DFT results

As2KNaPt (No. 63); DFT (PBEsol); volume 24 Å³ per atom
TaCo6Ge6 (P6/mmm); DFT (r2SCAN); volume 13 Å³ per atom